Calculated properties

Crystal, Space group, System, Method, Remark, Ballistic conductance divided by width (G_b/W) [G₀/nm], Ballistic conductance normalised to cross-sectional area [×10¹⁵ S/m²], Ballistic conductance per unit area relative to bulk, Conductivity relative to bulk at the same constant relaxation time
Re, P63/mmc, "free-standing 2.95 nm thick (10-11) film, 28 atomic layers, both faces Re-terminated and cut 0.35 Å above the next layer, 300 K, current along [1-210]", RPBE on rescaled r2SCAN geometries, not checked against measurements, 35.3, 0.918, 0.834, 0.610